Calculated properties

Crystal & Space group & Functional & Remark & Energy relative to the composition-weighted average of BaSi2 and SrSi2 in their P-3m1 forms [meV atom⁻¹] \\
\hline
Ba2SrSi6 & No. 148 & WC & doubtful: it includes the strain energy of another functional's geometry & 4.788 \\